First-principles data

crystal	symmetry	case	theory	remark	smallest-magnitude principal component of A(²⁷Al) [MHz]	principal ²⁷Al hyperfine coupling of second-largest magnitude [MHz]	largest-magnitude principal value of the ²⁷Al hyperfine tensor [MHz]
alpha-Al2O3	R-3c, rhombohedral	vanadium atom occupying an Al lattice site, charge 0, spin 1, about C3 symmetry, nucleus: Al with 6 O at 1.85 to 1.97 Å, 3.52 Å from the atom with the most spin, mean of 6 alike	HSE06	the isotropic part lacks core polarization	2.45	2.49	4.29
AlN	-	H–Ca defect pair (H_i–Ca_Al), charge +1, spin 1/2, about C1 symmetry, nucleus: Al with 4 N at 1.85 to 1.94 Å, 1.94 Å from the atom with the most spin	HSE06	the isotropic part lacks core polarization	-19.9	-22.7	-23.6